Computed values

Crystal	Space group	System	Theory	Remark	Thin-film resistivity at 295 K and 5 nm thickness [μΩ·cm]	Thin-film resistivity at 295 K and 10 nm thickness [μΩ·cm]	Thin-film resistivity at 295 K and 20 nm thickness [μΩ·cm]	Thin-film resistivity at 295 K and 50 nm thickness [μΩ·cm]
Ir3 Li1	Imm2	Fuchs–Sondheimer p = 0, no grain-boundary scattering, averaged over orientations	PBEsol + a Boltzmann size-effect model	not checked against measurements; its bulk resistivity comes from a calculation that missed its lab check	25.8	21.3	19.0	17.7